Formula; Symmetry; Theory; Result
In1 Mg2 Sm3; P-3m1, No. 164; r²SCAN; "r2SCAN square-wire resistivity ρ (w = 8 nm, T = 300 K, any SOC correction included) 172.5 μΩ·cm; electron transport relaxation time τtr at 300 K (Drude model, r2SCAN, incl. any SOC correction) 7.1 fs; r2SCAN Ziman electron-phonon resistivity at 77 K, SOC-corrected where applicable 29.79 μΩ·cm; r2SCAN plasma energy including any spin-orbit correction 2.15 eV; r2SCAN phonon-limited temperature coefficient of resistivity α at 300 K with any correction for spin-orbit coupling 0.348 % per K; resistivity anisotropy ρ_max/ρ_min 1.09"
β′-Ni2TiAl; -; r²SCAN; "r2SCAN square-wire resistivity ρ (w = 8 nm, T = 300 K, any SOC correction included) 48.3 μΩ·cm; electron transport relaxation time τtr at 300 K (Drude model, r2SCAN, incl. any SOC correction) 6.2 fs; ρph(77 K) from Ziman's resistivity formula 7.60 μΩ·cm; r2SCAN plasma energy including any spin-orbit correction 4.35 eV; r2SCAN phonon-limited temperature coefficient of resistivity α at 300 K with any correction for spin-orbit coupling 0.354 % per K; ρ_max/ρ_min over directions (r2SCAN, SOC-corrected where applicable) 1.00"
Al2 C2 N1 Ti5; R-3m, No. 166; r²SCAN; "r2SCAN square-wire resistivity ρ (w = 8 nm, T = 300 K, any SOC correction included) 36.7 μΩ·cm; electron transport relaxation time τtr at 300 K (Drude model, r2SCAN, incl. any SOC correction) 18.5 fs; ρph(77 K) from Ziman's resistivity formula 1.64 μΩ·cm; r2SCAN plasma energy including any spin-orbit correction 3.04 eV; r2SCAN phonon-limited temperature coefficient of resistivity α at 300 K with any correction for spin-orbit coupling 0.449 % per K; ρ_max/ρ_min over directions (r2SCAN, SOC-corrected where applicable) 3.06"
B3 Nb2; Cmcm, No. 63; r²SCAN; "r2SCAN square-wire resistivity ρ (w = 8 nm, T = 300 K, any SOC correction included) 18.5 μΩ·cm; electron transport relaxation time τtr at 300 K (Drude model, r2SCAN, incl. any SOC correction) 12.8 fs; r2SCAN Ziman electron-phonon resistivity at 77 K, SOC-corrected where applicable 0.83 μΩ·cm; r2SCAN plasma energy including any spin-orbit correction 5.67 eV; r2SCAN phonon-limited temperature coefficient of resistivity α at 300 K with any correction for spin-orbit coupling 0.458 % per K; resistivity anisotropy ρ_max/ρ_min 1.82"